Task: estimate the DFT (PBEsol) result for the band of the rock of SiH3 bonded to Ge (4 modes per cell) at the reacting site after the step Si2H6(g) → SiH3* + SiH3* (at the two atoms of one dimer (bare Ge and bare Ge)) on Si(001)-2×1 with adsorbed H on all spectator sites (simulation cell of 2.4 nm²) (remark: the product may have lower forms).
Answer: intensity-weighted ⟨ν̃_harm⟩ 477 cm⁻¹

Task: estimate the DFT (PBEsol) result for the band of the symmetric C-H stretch of CH3 bonded to Si (6 modes per cell) on amorphous SiO2 with 4.1 Si-CH3 per nm² (simulation cell of 1.5 nm²) (remark: such values missed their lab check in r2SCAN+rVV10; one small patch, and a learned potential made the glass).
Answer: intensity-weighted ⟨ν̃_harm⟩ 2969 cm⁻¹

Task: estimate the DFT (PBEsol) result for the band of the N-C stretch of CH2 bonded to C and N (mixed with the N-C stretch of CH3 bonded to N; skeletal bend at Si bonded to four N; the highest in wavenumber of 3 such; one mode per cell) at the reacting site after the step Hf(NEtMe)4 → Hf(NEtMe)3* + NEtMe* on bare β-Si3N4(0001) (1.5 nm² cell) (remark: such values missed their lab check in r2SCAN+rVV10; the product may have lower forms).
Answer: harmonic normal-mode frequency 1193 cm⁻¹

Task: estimate the DFT (PBEsol) result for the band of the bend of OH bonded to two Hf (mixed with the Hf-O stretch of OH bonded to two Hf; the 4th highest in wavenumber of 5 such; one mode per cell) at the reacting site after the step O-HfCl3* + H2O → O-HfCl2(OH)* + HCl (earlier: HfCl4 binds at O-H and loses Cl as HCl) on hydroxylated m-HfO<sub>2</sub>(-111) with 2.3 terminal and 2.3 bridging OH groups per nm² (simulation cell of 1.3 nm²) (remark: such values missed their lab check in r2SCAN+rVV10; the product may have lower forms).
Answer: harmonic normal-mode frequency 599 cm⁻¹

Task: estimate the rev-vdW-DF2 result for the band of the antisymmetric N-C stretch of CH3 bonded to N (mixed with the bend of OH bonded to two Al; rock of CH3 bonded to N; one mode per cell) at the reacting site after the step O-H* + SiMe2(NMe2)2 → O-SiMe2(NMe2)* + HNMe2 on hydroxylated α-Al<sub>2</sub>O<sub>3</sub>(0001) slab bearing 15.3 bridging OH per square nanometer of surface (simulation cell of 1.4 nm²) (remark: such values missed their lab check in r2SCAN+rVV10; the product may have lower forms).
Answer: harmonic normal-mode frequency 1174 cm⁻¹

Q: What does r2SCAN meta-GGA give for Al on Si's site next to interstitial C in 4H-SiC (P63mc) (4H polytype, charge 0, Cs symmetry, local vibrational mode: the highest of 2, mainly a stretch of C-C)?
A: The mode frequency (harmonic) is 1802 cm⁻¹, the ω<sub>harm</sub> (¹²C → ¹³C at the defect's C) is 1768 cm⁻¹ and the wavenumber ν̃ in the harmonic approximation (C-13 replacing one C-12 atom 1.29 Å away from the defect's C) is 1768 cm⁻¹.

Q: What does rev-vdW-DF2 give for the band of the symmetric C-H stretch of CH2 bonded to C and S (one mode per cell) at the reacting site after the step EtSH → SEt* + H* (EtSH dissociates at a bond to H) on bare Mo(110) (1.1 nm² cell) (remark: such values missed their lab check in r2SCAN+rVV10; the product may have lower forms)?
A: The harmonic normal-mode frequency is 2962 cm⁻¹.

Task: estimate the rev-vdW-DF2 result for the band of the symmetric N-H stretch of weakly hydrogen-bonded NH2 bonded to Al (6 modes per cell) at the reacting site before the step N-H* + MoO2Cl2 → N-MoO2Cl* + HCl on (NH<sub>2</sub> + H)/AlN(10-10) at full coverage (one NH<sub>2</sub> atop each surface Al, one H atop each surface N) (simulation cell of 0.9 nm²).
Answer: intensity-weighted ⟨ν̃_harm⟩ 3328 cm⁻¹

Task: estimate the HSE06 at r2SCAN's lattice result for a pair made of a vacant gallium site and an interstitial hydrogen atom in indium gallium zinc oxide (P2/m, #10) (Ga and Zn ordered in rows, charge -2, Cs symmetry, local vibrational mode: the 3rd highest of 3, a bend or wag of H across its bond to O).
Answer: mode frequency (harmonic) 831 cm⁻¹